Calculated properties

We ran r²SCAN on HfRhAl (P-62m) and found that its Bader volume averaged over Hf sites is 13.9 Å3, its Bader volume averaged over Rh sites is 27.1 Å3 and its Bader volume averaged over Al sites is 9.4 Å3. We ran r²SCAN on La4PtGa12 (Im-3m) and found that its Bader volume averaged over La sites is 21.7 Å3, its Bader volume averaged over Pt sites is 25.7 Å3 and its Bader volume averaged over Ga sites is 19.8 Å3. We ran r²SCAN on Ti4ZnSbN2 (P-6m2) and found that its Bader volume averaged over Ti sites is 10.0 Å3, its Bader volume averaged over Zn sites is 21.9 Å3, its Bader volume averaged over Sb sites is 24.3 Å3 and its Bader volume averaged over N sites is 12.0 Å3. We ran r²SCAN on CsRbMgPb (Ama2) and found that its Bader volume averaged over Cs sites is 46.0 Å3, its Bader volume averaged over Rb sites is 36.9 Å3, its Bader volume averaged over Mg sites is 23.2 Å3 and its Bader volume averaged over Pb sites is 81.1 Å3. We ran r²SCAN+U on CrTiF6 (C2/m) and found that its Bader volume averaged over Cr sites is 7.5 Å3, its Bader volume averaged over Ti sites is 8.0 Å3 and its Bader volume averaged over F sites is 14.7 Å3. When Y2IrPtIn4 (Amm2) is calculated with r²SCAN, the Bader volume averaged over Y sites is 16.5 Å3, the Bader volume averaged over Ir sites is 26.8 Å3, the Bader volume averaged over Pt sites is 26.6 Å3 and the Bader volume averaged over In sites is 22.3 Å3. We ran r²SCAN on Cr2Pd6Cu (Fmmm) and found that its Bader volume averaged over Cr sites is 10.5 Å3, its Bader volume averaged over Pd sites is 16.1 Å3 and its Bader volume averaged over Cu sites is 11.5 Å3. We ran r²SCAN+rVV10 on TlTaH2Cl8 (P-1) and found that its Bader volume averaged over Tl sites is 32.3 Å3, its Bader volume averaged over Ta sites is 10.7 Å3, its Bader volume averaged over H sites is 3.8 Å3 and its Bader volume averaged over Cl sites is 30.8 Å3. When BeGeN2 (Pna2_1) is calculated with r²SCAN, the Bader volume averaged over Be sites is 1.6 Å3, the Bader volume averaged over Ge sites is 8.2 Å3 and the Bader volume averaged over N sites is 13.5 Å3. We ran r²SCAN+U on KTlWF6 (P-31c) and found that its Bader volume averaged over K sites is 20.6 Å3, its Bader volume averaged over Tl sites is 33.2 Å3, its Bader volume averaged over W sites is 11.3 Å3 and its Bader volume averaged over F sites is 17.6 Å3. We ran r²SCAN+rVV10 on C16H9N3O2 (Cc) and found that its Bader volume averaged over C sites is 10.1 Å3, its Bader volume averaged over H sites is 6.3 Å3, its Bader volume averaged over O sites is 17.2 Å3 and its Bader volume averaged over N sites is 12.5 Å3. When Sn4AsSeS2 (P2/m) is calculated with r²SCAN+rVV10, the Bader volume averaged over Sn sites is 22.1 Å3, the Bader volume averaged over As sites is 27.2 Å3, the Bader volume averaged over Se sites is 28.3 Å3 and the Bader volume averaged over S sites is 25.8 Å3. When U4Ni11Ga20 (C2/m) is calculated with r²SCAN, the Bader volume averaged over U sites is 20.1 Å3, the Bader volume averaged over Ni sites is 13.8 Å3 and the Bader volume averaged over Ga sites is 14.9 Å3. When Ca5In2Ge (I4/mcm) is calculated with r²SCAN, the Bader volume averaged over Ca sites is 17.7 Å3, the Bader volume averaged over In sites is 49.5 Å3 and the Bader volume averaged over Ge sites is 60.7 Å3. We ran r²SCAN on La7Sn3 (C2/m) and found that its Bader volume averaged over La sites is 28.7 Å3 and its Bader volume averaged over Sn sites is 41.1 Å3. We ran r²SCAN on Cu3(PO4)2 (P-1) and found that its Bader volume averaged over Cu sites is 10.5 Å3, its Bader volume averaged over P sites is 2.8 Å3 and its Bader volume averaged over O sites is 13.2 Å3. When Ni7Ge (P-6m2) is calculated with r²SCAN, the Bader volume averaged over Ni sites is 10.6 Å3 and the Bader volume averaged over Ge sites is 12.3 Å3. When La2ScSi2 (P4/mbm) is calculated with r²SCAN, the Bader volume averaged over La sites is 24.8 Å3, the Bader volume averaged over Sc sites is 19.8 Å3 and the Bader volume averaged over Si sites is 29.3 Å3. We ran r²SCAN+U+rVV10 on AgCu2CoF8 (C2) and found that its Bader volume averaged over Ag sites is 14.8 Å3, its Bader volume averaged over Cu sites is 9.0 Å3, its Bader volume averaged over Co sites is 9.2 Å3 and its Bader volume averaged over F sites is 12.6 Å3. We ran r²SCAN+rVV10 on C16H18 (P2_1/c) and found that its Bader volume averaged over C sites is 10.5 Å3 and its Bader volume averaged over H sites is 6.7 Å3. When gurimite (Ba3V2O8) is calculated with r²SCAN, the Bader volume averaged over Ba sites is 23.1 Å3, the Bader volume averaged over V sites is 7.4 Å3 and the Bader volume averaged over O sites is 15.3 Å3. When NaSrVO4 (P21/c) is calculated with r²SCAN, the Bader volume averaged over Na sites is 9.0 Å3, the Bader volume averaged over Sr sites is 16.3 Å3, the Bader volume averaged over V sites is 7.5 Å3 and the Bader volume averaged over O sites is 16.8 Å3. We ran r²SCAN+U on Rb4PuF10 (C2/m) and found that its Bader volume averaged over Rb sites is 25.5 Å3, its Bader volume averaged over Pu sites is 13.9 Å3 and its Bader volume averaged over F sites is 15.9 Å3. When NaZnInF4 (P2_1/m) is calculated with r²SCAN, the Bader volume averaged over Na sites is 8.3 Å3, the Bader volume averaged over Zn sites is 14.3 Å3, the Bader volume averaged over In sites is 21.3 Å3 and the Bader volume averaged over F sites is 15.0 Å3. When Cr2Te2BrCl (Pmm2) is calculated with r²SCAN+rVV10, the Bader volume averaged over Cr sites is 11.5 Å3, the Bader volume averaged over Te sites is 33.2 Å3, the Bader volume averaged over Br sites is 33.9 Å3 and the Bader volume averaged over Cl sites is 29.4 Å3. When Sr5Al5Ge (P-6m2) is calculated with r²SCAN, the Bader volume averaged over Sr sites is 22.2 Å3, the Bader volume averaged over Al sites is 28.3 Å3 and the Bader volume averaged over Ge sites is 55.5 Å3. When YMg7Zn5 (Imm2) is calculated with r²SCAN, the Bader volume averaged over Y sites is 20.2 Å3, the Bader volume averaged over Mg sites is 8.7 Å3 and the Bader volume averaged over Zn sites is 31.2 Å3. We ran r²SCAN on Ba2InO3Cl (P4/nmm) and found that its Bader volume averaged over Ba sites is 24.1 Å3, its Bader volume averaged over In sites is 12.2 Å3, its Bader volume averaged over O sites is 15.1 Å3 and its Bader volume averaged over Cl sites is 29.6 Å3. When Tb4Ni10Ga21 (C2/m) is calculated with r²SCAN, the Bader volume averaged over Tb sites is 16.0 Å3, the Bader volume averaged over Ni sites is 14.2 Å3 and the Bader volume averaged over Ga sites is 15.4 Å3. We ran r²SCAN on La3Pt4 (R-3) and found that its Bader volume averaged over La sites is 20.2 Å3 and its Bader volume averaged over Pt sites is 25.7 Å3. We ran r²SCAN on NaCuUS3 (Cmcm) and found that its Bader volume averaged over Na sites is 10.2 Å3, its Bader volume averaged over Cu sites is 13.1 Å3, its Bader volume averaged over U sites is 19.3 Å3 and its Bader volume averaged over S sites is 29.2 Å3. When La3Pd3Al (Cmcm) is calculated with r²SCAN, the Bader volume averaged over La sites is 23.9 Å3, the Bader volume averaged over Pd sites is 26.6 Å3 and the Bader volume averaged over Al sites is 17.0 Å3.